DFT results

Compound	Symmetry	System	Theory	Remark	Result	experiment
zinc-blende ZnS	-	for T = 300 K	r2SCAN	-	median mean free path Λ of thermal energy carriers 290 nm; thermal-conductivity-weighted median phonon group velocity 2.7 km s⁻¹; median lifetime of heat-carrying phonons 100 ps	-
Bi2Se3	C2/m	electrons in the conduction band	r2SCAN with spin–orbit coupling	The undoped crystal's own electrons and holes change the coefficient by 10 μV/K or more up to 10¹⁸ per cm³ at 600 K and up to 10¹⁹ at 900 K, and the second set's often at heavier doping and lower temperature too. Those values hang on the gap, and on giving electrons and holes the same relaxation time. r2SCAN usually makes a gap too narrow. HSE06 gives these bands a gap of 0.57 eV	thermoelectric power (TEP) at room temperature with doping of 1e+18 per cubic centimetre -368 μV/K; thermoelectric power (TEP) at room temperature with doping of 1e+19 per cubic centimetre -184 μV/K; thermoelectric power (TEP) at room temperature with doping of 1e+20 per cubic centimetre -60 μV/K	-
Ti(IO3)4	P-1	for T = 300 K	r2SCAN+rVV10	-	median mean free path Λ of thermal energy carriers 4.6 nm; thermal-conductivity-weighted median phonon group velocity 2.3 km s⁻¹; median lifetime of heat-carrying phonons 2.2 ps	-
Ag3NbTe2Se2	Cmm2	-	r2SCAN+rVV10	-	rms atomic displacement of silver per Cartesian direction at 298 K 0.169 Å; rms atomic displacement of niobium per Cartesian direction at 298 K 0.109 Å; rms atomic displacement of tellurium per Cartesian direction at 298 K 0.143 Å; rms atomic displacement of selenium per Cartesian direction at 298 K 0.140 Å	-
SrGaIrO5	C2/c	-	r2SCAN	-	average on-site force constant of Sr 127 N/m; average on-site force constant of Ga 335 N/m; average on-site force constant of Ir 658 N/m; average on-site force constant of O 229 N/m	-
Gd3ScO6	R-3	for T = 600 K	r2SCAN	-	3rd-order/2nd-order force ratio in percent for thermal displacements with classical statistics 20; 4ph percentage of the scattering rate of heat-carrying modes 5; percentage of lattice thermal conductivity from wave-like tunnelling 11	-
cubic InP	F-43m	-	r2SCAN	-	dE_g/dT at room temperature -0.36 meV/K; zero-point renormalisation (ZPR) of E_g -68 meV; vibrational correction to the energy gap at room temperature including zero-point motion -141 meV; change in band gap from 0 to 300 K -73 meV; average electronic contribution to the dielectric constant 9.60	electronic permittivity 9.52 (300 K)
CsLi2(NH2)3	Cmcm	hole transport	r2SCAN with spin–orbit coupling	-	thermoelectric power (TEP) at 600 K with doping of 1e+18 per cubic centimetre 685 μV/K; thermoelectric power (TEP) at 600 K with doping of 1e+19 per cubic centimetre 487 μV/K; thermoelectric power (TEP) at 600 K with doping of 1e+20 per cubic centimetre 291 μV/K; thermoelectric power (TEP) at 600 K with doping of 1e+21 per cubic centimetre 115 μV/K	-